r2SCAN gives monoclinic YCuS2 in P2/m a hole effective mass along a direction 14° from [10−1] of 0.96 m₀, a hole effective mass along a direction 19° from [101] of 1.0 m₀ and an effective mass of holes in the b direction of 1.1 m₀.

r2SCAN+rVV10 predicts that rhombohedral Li4TbDy3Te8 in R-3m has a hole eff. mass (ab plane) of 0.97 m₀ and a hole effective mass along c of 0.31 m₀.

r2SCAN+rVV10 gives monoclinic C16H15NOS in Cc a hole effective mass along a direction 12° from [10−1] of 6.1 m₀, a hole band mass in a direction inclined at 21° to [001] of 14 m₀ and an effective mass of holes in the b direction of 26 m₀.

r2SCAN+rVV10 gives monoclinic Ag2HgSnSe3S in Cm an effective mass of holes in the b direction of 0.63 m₀, a m_h at 13° to the (001) plane normal of 0.71 m₀ and a hole effective mass m_h* at 13° from [100] of 1.1 m₀.

r2SCAN predicts that monoclinic Sr2GaPaO6 in P2_1/c has a hole band mass in a direction inclined at 16° to [001] of 1.4 m₀, an effective mass of holes in the b direction of 1.5 m₀ and an effective mass of holes at 16° to the bc-plane normal of 2.3 m₀.

r2SCAN predicts that rhombohedral ordered Cd0.5Zn0.5Se0.5S0.5 in R3m has a hole eff. mass (ab plane) of 0.53 m₀ and a hole effective mass along c of 3.0 m₀.

r2SCAN+rVV10 gives monoclinic Ba2SiAs2 in P2_1/c a m_h* (⊥ bc plane) of 0.53 m₀, an effective mass of holes in the b direction of 0.73 m₀ and a hole effective mass along c of 0.75 m₀.

r2SCAN+rVV10 gives monoclinic C14H10O5 in C2/c a hole effective mass m_h* at 18° from [100] of 18 m₀ and an effective mass of holes in the b direction of 18 m₀.